Simulation summary

Calculations on technetium on the gallium site in InGaZnO4 (P2/m) (Ga and Zn ordered in rows, charge +3, spin 1/2, about Cs symmetry, nucleus: Tc with 5 O at 1.76 to 2.11 Å, part of the defect and with the most spin) with HSE06 hybrid DFT (remark: transition-metal guests' couplings missed their lab check; the orbital term is left out, and may be large) yield an axial ⁹⁹Tc hyperfine coupling b (A∥ = a + 2b) of -127 MHz.